First-principles data

Task: estimate the BEEF-vdW on rev-vdW-DF2 geometries result for an ordered monolayer of the carboxylic acid C12H24O2 (R-COOH → RCOO* + ½ H2, R = undecyl) on bare Cu(111) surface (molecules packed at 3.64 per nm², 1 to a cell) (remark: not checked against measurements).
Answer: ΔE_rxn per molecule (vs uncoated surface + gas, negative if favourable) -1.15 eV and surface work function prior to functionalisation 4.99 eV